Q: What does r2SCAN meta-GGA give for PdAuO₂ (No. 166) (on the lattice of PdGaO2)?
A: The ρ0λ within the basal plane is 11.30 10⁻¹⁶ Ω m² and the ρ0 × λ (∥ c) is 4.482 10⁻¹⁶ Ω m².

Task: estimate the r2SCAN+D3(BJ)-ATM result for ZrTa (No. 129).
Answer: ρ0λ within the basal plane 6.059 10⁻¹⁶ Ω m² and ρ0 × λ (∥ c) 11.98 10⁻¹⁶ Ω m²

Q: What does r2SCAN meta-GGA give for BaPdSb (No. 187) (on the lattice of BaPdAs)?
A: The ρ0λ within the basal plane is 12.78 10⁻¹⁶ Ω m² and the ρ0 × λ (∥ c) is 90.71 10⁻¹⁶ Ω m².

Task: estimate the r2SCAN meta-GGA result for Ba₂AlAu (No. 156).
Answer: ρ0λ within the basal plane 23.68 10⁻¹⁶ Ω m² and ρ0 × λ (∥ c) 27.29 10⁻¹⁶ Ω m²

Q: What does r2SCAN meta-GGA give for NbPtCu (No. 187)?
A: The ρ0λ within the basal plane is 9.118 10⁻¹⁶ Ω m² and the ρ0 × λ (∥ c) is 6.025 10⁻¹⁶ Ω m².

Q: What does SG4 give for RuPdSi2 (P4/mmm)?
A: The ρ0λ within the basal plane is 11.39 10⁻¹⁶ Ω m² and the ρ0 × λ (∥ c) is 11.07 10⁻¹⁶ Ω m².

Q: What does r2SCAN meta-GGA give for TiZrIn (No. 107) (on the lattice of ScZrIn)?
A: The ρ0λ within the basal plane is 14.69 10⁻¹⁶ Ω m² and the ρ0 × λ (∥ c) is 27.72 10⁻¹⁶ Ω m².

Task: estimate the DFT (PBEsol) result for NiAl₂ (No. 164).
Answer: ρ0λ within the basal plane 9.863 10⁻¹⁶ Ω m² and ρ0 × λ (∥ c) 9.072 10⁻¹⁶ Ω m²

Q: What does DFT (PBEsol) give for Ti₃Zn (No. 139)?
A: The ρ0λ within the basal plane is 15.87 10⁻¹⁶ Ω m² and the ρ0 × λ (∥ c) is 21.20 10⁻¹⁶ Ω m².

Task: estimate the DFT (PBEsol) result for Sr₂RhZn (No. 160).
Answer: ρ0λ within the basal plane 15.80 10⁻¹⁶ Ω m², ρ0 × λ (∥ c) 18.14 10⁻¹⁶ Ω m², νH 0.326, longitudinal wave speed cL in a polycrystal 2.954 km/s, S-wave velocity of the polycrystalline material 1.501 km/s and Debye characteristic temperature from elastic data 158.9 K

Q: What does DFT (PBEsol) give for ZrAgSn (I4mm) (on the lattice of ZrAgAl)?
A: The ρ0λ within the basal plane is 10.40 10⁻¹⁶ Ω m² and the ρ0 × λ (∥ c) is 23.50 10⁻¹⁶ Ω m².

Task: estimate the DFT (PBEsol) result for Ti₂GaSb₃ (No. 115).
Answer: ρ0λ within the basal plane 14.71 10⁻¹⁶ Ω m², ρ0 × λ (∥ c) 82.60 10⁻¹⁶ Ω m², νH 0.202, longitudinal wave speed cL in a polycrystal 5.220 km/s, S-wave velocity of the polycrystalline material 3.192 km/s and Debye characteristic temperature from elastic data 388.4 K

Q: What does AM05 give for AgCu (No. 166) (on the lattice of PtCu)?
A: The ρ0λ within the basal plane is 7.239 10⁻¹⁶ Ω m² and the ρ0 × λ (∥ c) is 7.589 10⁻¹⁶ Ω m².

Q: What does DFT (PBEsol) give for LaPt2Ag3 (P6/mmm)?
A: The ρ0λ within the basal plane is 32.92 10⁻¹⁶ Ω m², the ρ0 × λ (∥ c) is 12.27 10⁻¹⁶ Ω m², the νH is 0.332, the longitudinal wave speed cL in a polycrystal is 4.021 km/s, the S-wave velocity of the polycrystalline material is 2.015 km/s and the Debye characteristic temperature from elastic data is 250.9 K.

Task: estimate the DFT (PBEsol) result for full-Heusler ScPd₂Sn (+3% uniaxial strain along [001], other dimensions held).
Answer: ρ0λ within the basal plane 14.28 10⁻¹⁶ Ω m², ρ0 × λ (∥ c) 13.64 10⁻¹⁶ Ω m², total energy per atom referenced to zero strain 7.220 meV atom⁻¹ and applied uniaxial stress (σ > 0 for tension) 4.359 GPa

Q: What does DFT (PBEsol) give for Ti₂InSb₃ (No. 115)?
A: The ρ0λ within the basal plane is 15.37 10⁻¹⁶ Ω m², the ρ0 × λ (∥ c) is 58.16 10⁻¹⁶ Ω m², the νH is 0.241, the longitudinal wave speed cL in a polycrystal is 4.790 km/s, the S-wave velocity of the polycrystalline material is 2.800 km/s and the Debye characteristic temperature from elastic data is 333.9 K.

Q: What does DFT (PBEsol) give for WPt₃ (No. 139)?
A: The ρ0λ within the basal plane is 7.893 10⁻¹⁶ Ω m² and the ρ0 × λ (∥ c) is 14.46 10⁻¹⁶ Ω m².

Q: What does DFT (PBEsol) give for Sc₂InTe (No. 160)?
A: The ρ0λ within the basal plane is 18.03 10⁻¹⁶ Ω m², the ρ0 × λ (∥ c) is 28.08 10⁻¹⁶ Ω m², the νH is 0.304, the longitudinal wave speed cL in a polycrystal is 4.277 km/s, the S-wave velocity of the polycrystalline material is 2.268 km/s and the Debye characteristic temperature from elastic data is 259.8 K.

Task: estimate the r2SCAN meta-GGA result for TiHfSb (No. 107) (on the lattice of TiNbSb).
Answer: ρ0λ within the basal plane 18.79 10⁻¹⁶ Ω m² and ρ0 × λ (∥ c) 8.757 10⁻¹⁶ Ω m²

Task: estimate the DFT-LDA result for Sc₂PO (No. 166).
Answer: ρ0λ within the basal plane 13.87 10⁻¹⁶ Ω m² and ρ0 × λ (∥ c) 11.09 10⁻¹⁶ Ω m²

Q: What does optPBE-vdW give for K (Im-3m) (+2% biaxial strain in the (001) plane, other dimensions held)?
A: The ρ0λ within the basal plane is 22.38 10⁻¹⁶ Ω m², the ρ0 × λ (∥ c) is 22.48 10⁻¹⁶ Ω m², the total energy per atom referenced to zero strain is 1.326 meV atom⁻¹ and the mean in-plane normal stress in the tension-positive convention is 0.150 GPa.

Task: estimate the r2SCAN meta-GGA result for CaYSe₂ (No. 166).
Answer: ρ0λ within the basal plane 16.08 10⁻¹⁶ Ω m² and ρ0 × λ (∥ c) 26.55 10⁻¹⁶ Ω m²

Task: estimate the r2SCAN meta-GGA result for RhCu₂In (No. 119) (on the lattice of RhZn2In).
Answer: ρ0λ within the basal plane 12.70 10⁻¹⁶ Ω m² and ρ0 × λ (∥ c) 7.629 10⁻¹⁶ Ω m²

Task: estimate the DFT (PBEsol) result for PtPd3 (P-6m2) (on the lattice of PtAu3).
Answer: ρ0λ within the basal plane 4.178 10⁻¹⁶ Ω m² and ρ0 × λ (∥ c) 7.929 10⁻¹⁶ Ω m²

Task: estimate the r2SCAN meta-GGA result for Hf₂N (No. 164).
Answer: ρ0λ within the basal plane 12.46 10⁻¹⁶ Ω m² and ρ0 × λ (∥ c) 10.94 10⁻¹⁶ Ω m²

Q: What does DFT (PBEsol) give for W₂Si (No. 164) (on the lattice of W2Al)?
A: The ρ0λ within the basal plane is 7.151 10⁻¹⁶ Ω m² and the ρ0 × λ (∥ c) is 5.401 10⁻¹⁶ Ω m².

Task: estimate the DFT-LDA result for RhAl (No. 123) (on the lattice of AgAl).
Answer: ρ0λ within the basal plane 10.20 10⁻¹⁶ Ω m² and ρ0 × λ (∥ c) 6.548 10⁻¹⁶ Ω m²

Q: What does DFT (PBEsol) give for BaNbCuAs₂ (No. 119)?
A: The ρ0λ within the basal plane is 14.42 10⁻¹⁶ Ω m², the ρ0 × λ (∥ c) is 38.36 10⁻¹⁶ Ω m², the νH is 0.299, the longitudinal wave speed cL in a polycrystal is 4.111 km/s, the S-wave velocity of the polycrystalline material is 2.203 km/s and the Debye characteristic temperature from elastic data is 261.9 K.

Task: estimate the GAM result for GeAs (I4mm).
Answer: ρ0λ within the basal plane 8.441 10⁻¹⁶ Ω m² and ρ0 × λ (∥ c) 112.5 10⁻¹⁶ Ω m²

Q: What does r2SCAN meta-GGA give for BaSr₂Ga (No. 123)?
A: The ρ0λ within the basal plane is 19.95 10⁻¹⁶ Ω m² and the ρ0 × λ (∥ c) is 18.68 10⁻¹⁶ Ω m².

Q: What does rVV10 give for bcc Na (-2.25% biaxial strain in the (111) plane)?
A: The ρ0λ within the basal plane is 13.27 10⁻¹⁶ Ω m², the ρ0 × λ (∥ c) is 13.29 10⁻¹⁶ Ω m² and the mean in-plane normal stress in the tension-positive convention is -0.368 GPa.

Task: estimate the r2SCAN meta-GGA result for TiPdGe (No. 187).
Answer: ρ0λ within the basal plane 32.35 10⁻¹⁶ Ω m² and ρ0 × λ (∥ c) 8.947 10⁻¹⁶ Ω m²